Calculated properties

| Compound | Symmetry | System | Method | Remark | Net moment [μB per atom] |
|---|---|---|---|---|---|
| trigonal Mo₂VSe₂Te₄ | #156 | - | ωB97X | - | 0.1 |
| orthorhombic Ru₂Pt₃Ag₃ | #25 | - | HSE06 | - | 0.8 |
| GdAu2Mg | Fm-3m | - | HSE06 | - | 1.9 |
| Mg3CoO4 | Cmmm | - | PBEsol | - | 0.4 |
| orthorhombic Fe₂NiSn₃ | #65 | - | PBEsol | - | 0.5 |
| MnPtZn2 | I4/mmm | at 3 GPa | HISS | - | 1.1 |
| orthorhombic Fe₂Au₅Si | #55 | - | LDA | not the ground state | 0.7 |
| IrF4 | Fdd2 | at 7.5 GPa | LDA | doubtful: the smearing may have much effect on the result | 0.2 |
| trigonal Ti₂WPt₃ | #156 | - | PBEsol | - | 0.1 |
| orthorhombic RuF₂Br₂ | #65 | - | r2SCAN+rVV10 | not the ground state | 0.4 |
| tetragonal WCrIr₆ | #123 | - | MS0 | - | 0.3 |
| Cr2P | Fm-3m | - | LDA | - | 0.8 |
| trigonal Ba₃FeTa₂O₉ | #164 | +3% (0001) biaxial strain, out-of-plane dimension fixed | HSE06 | - | 0.3 |
| hexagonal Nb₂Ir₃Co₃ | #187 | - | PBEsol | - | 0.1 |
| Sr2Fe2BiAsN | Cm | - | PBEsol | - | 0.0 |
| PdCo2PtGe2 | Amm2 | at 4.5 GPa | vdW-DF2 | - | 0.0 |